Computed values

compound	space group	system	functional	result
Nb2WO8	Cm	no spin	r2SCAN	formation energy from the elements -2.63 eV/atom
Nb6B2C	P-31m	-	r2SCAN	V/N 14.7 Å³/atom